First-principles data

[HSE06] Ta on W's site beside O on Se's site in free-standing monolayer 2H-WSe2 (remark: not checked against measurements): formation energy when neutral (from bcc Ta, O2 gas, bcc W and solid Se) = -2.38 eV
[CCSD(T)//PBE0-D3(BJ)] gas-phase reaction InMe2(OiPr) + HF → InMe2F + iPrOH (remark: not checked against measurements): enthalpy of reaction at 298 K = -35.0 kJ/mol
[HSE06-D3(BJ)//r2SCAN+rVV10] SiOCH model surface of methylated a-SiO2 (2.8 Si-CH3/nm², 1.4 OH/nm²), reaction OH* + FC6H4NH2 → C6H5FN* + H2O, 1.45 nm² of surface per supercell (remark: not checked against measurements; one patch of a glass that a learned potential made; the slab may have a lower form): reaction energy to the adsorbed products, relative to the separated reactants = -0.32 eV, ΔE_rxn (separated reactants → separated products) = 0.07 eV, gaseous product desorption energy = 0.39 eV
[r2SCAN] zinc-blende SiGe (space group F-43m), interstitial F next to interstitial O, an ordered alloy, charge -1, Cs symmetry, local vibrational mode: the 4th highest of 7 found about its light atoms, mostly of atoms other than the defect's O and F (remark: the defect has a further local mode, which wasn't calculated): harm. freq. = 446 cm-1, ω_harm (²⁸Si → ³⁰Si at one Si 1.63 Å from defect O) = 435 cm-1
[ωB97X-D3(BJ)] gas-phase oxidative addition Ir(C2H4)(acac) + H2O → IrH(C2H4)(acac)(OH), acac: acetylacetonate: Ir Hirshfeld charge (first reactant) = 0.18 e, bond distance d(O–H) (reactant 2, reacting bond) = 0.96 Å, O-H Mayer BO (reacting bond, reactant 2) = 1.00, q(O) (Hirshfeld, second reactant) = -0.33 e
[r2SCAN] tetragonal rutile SnO2, scandium replacing tin (Sc_Sn), q = -1: Sc displacement from the ideal lattice site = 0.00 Å
[r2SCAN] β-Ga2O3 (C2/m) with Si on 8.33% of the Ga sites (3.2×10²¹ cm⁻³), periodic array of neutral dopants, site beside 4 O, at the undoped r2SCAN lattice, no spin-orbit coupling (remark: the same calculation in HSE06 missed its lab check): calculated change in the gap between the host-like VBM and CBM on doping = -0.035 eV
[PBEsol + Boltzmann transport with a constant mean free path] YCo2Si2 (space group I4/mmm, no. 139), r²SCAN geometry (remark: the same calculation in r2SCAN missed its lab check; a component's sign depends on the scattering that is assumed): ordinary Hall coefficient R_0 at 295 K in a weak field parallel to a (negative for electron-like carriers) = 2.89 ×10⁻¹⁰ m³/C, low-field ordinary Hall coeff. (295 K, B ∥ c, n-type negative) = -2.57 ×10⁻¹⁰ m³/C, orientation-averaged normal Hall coefficient at 295 K (low field, negative for n-type conduction) = 1.07 ×10⁻¹⁰ m³/C